Calculated properties

| Formula | Case | Method | Remark | Initial-state In 1s binding-energy shift (relative to its element's mean in the defect-free film) [eV] | Initial-state In 1s binding-energy shift (relative to the same atom without the defect) [eV] |
|---|---|---|---|---|---|
| underdense amorphous InGaZnO4 of density 5.24 g/cm³ | In atom (bonded to 5 O; 3.97 Å from the defect) at interstitial H (charge -1; as a hydroxyl; nearest metals Ga at 2.5 Å, In at 2.6 Å, In at 2.9 Å, Ga at 2.9 Å and In at 3.0 Å) | r²SCAN | not checked against measurements; a learned potential made the glass; metals trap two of the electrons, and in HSE06 such forms are almost never as stable as charge +1; includes a lasting rearrangement of the glass; without the cell's charged background, about 0.2 eV higher per unit of positive charge; with the core hole its sign may differ | -0.18 | -0.14 |